{"formula": "PtAu", "sg": "P6̄m2, #187", "case": "Hg-on-Au substitution (Hg(Au)), 1 of 18 replaced", "xc": "r²SCAN", "energy of substitution [eV]": -0.1}
{"formula": "GaInS₃", "sg": "R3̄, #148", "xc": "r²SCAN", "remark": "doubtful: it includes the strain energy of another functional's geometry", "ΔHf [eV atom⁻¹]": -0.7}